When In3AlSe4 in No. 1 is calculated with r2SCAN+D3(BJ), the mean distance from Al to its 4 nearest neighbours is 2.513 Å.
When MnVBe in No. 40 is calculated with PBEsol, the lattice constant a is 7.273 Å, the lattice constant b is 7.679 Å, the lattice constant c is 4.472 Å, the density is 6.111 g/cm³, the mean distance to the nearest neighbour is 2.307 Å and the shortest distance between two atoms is 2.182 Å.
When a thin (001)-oriented layer of Pd2Co3 (~8 Å thick ({210} of the parent cubic lattice), outermost Pd replaced by Ni) is calculated with WC, the magnetic moment is 1.30 μB per atom.
We ran PBE on the neutral C self-interstitial in SnSiC2 in No. 156 (36-atom simulation cell) and found that its net spin moment of the cell is 2 μB and its largest spin moment on one atom is 0.230 μB.
When double perovskite TiLa2MgO6 is calculated with PBE, the calculated smallest direct gap is 3.368 eV.
We ran PBE on Al3InC3 in No. 187 and found that its density of states within about 0.4 eV of the Fermi level is 0.254 states/eV per atom.
We ran r2SCAN on SnGeSe4 in No. 12 (remark: doubtful: the gap is so narrow that the bands may be inverted) and found that its hole mass (harmonic mean over directions) is 0.632 m_e.
When a substitutional Y impurity at the La site in Ru3LaB2 in No. 191 (16.7% Y doping) is calculated with PBE, the density of states within about 0.4 eV of the Fermi level is 0.723 states/eV per atom.
As measured, Mn3Ge (D0_22, I4/mmm) has a saturation moment per atom of 0.23 μB (298 K, composition Mn3.4Ge). When cubic Heusler Mn3Ge in Fm-3m is calculated with PBEsol (remark: doubtful), the magnetic moment is 0.26 μB per atom.
When Ag2Au3Pt5 in No. 1 is calculated with PET-OMat-S (machine-learned potential), the formation energy is 0.02 eV per atom.
We ran PBE on the (001) surface of SnSi in Pmma (12.2 Å film, hydrogen-capped) (remark: doubtful) and found that its density of states within about 0.2 eV of the Fermi level is 0.064 states/eV per atom.
We ran PBE0@PBE on the (100) face of Al2SeS in No. 31 (film thickness 11.2 Å) and found that its calculated smallest direct gap is 2.610 eV.
We ran PBE on V3MoO8 in No. 8 and found that its magnetic moment is 0.41 μB per atom.
We ran PBEsol on the neutral S self-interstitial in manganous sulfide (MnS) in No. 166 (28-atom simulation cell) and found that its net spin moment of the cell is 0.000 μB and its largest spin moment on one atom is 3.852 μB.
We ran PBE on a 2D sheet of nickel thiogallate (NiGa2S4) and found that its largest spin moment on one atom is 1.293 μB.
When Al3In2P4As in No. 160 is calculated with PBEsol, the hole mass (harmonic mean over directions) is 0.252 m_e.